DFT results

tungsten at the Σ27 (115)[1-10] symmetric tilt grain boundary in fcc Cu, substitutional at Cu site, 1.0 solute atoms/nm² | DFT-r2SCAN (remark: may depend on the cell's size) | closest W-Cu approach 2.55 angstrom | net atomic charge of the W solute from Bader analysis 0.58 e | grain boundary expansion relative to the clean boundary, measured along the boundary normal 0.02 angstrom